Calculations on yttrium-doped wurtzite Al0.67Sc0.33N (8.33% of cation sites) ((0001) film, -1% biaxial strain, Al28Sc16Y4N48 SQS cell, homogeneous polarization switching via the h-BN-like structure) with DFT (LDA) yield a Psp (half the switching charge along c) of 106.6 μC/cm2.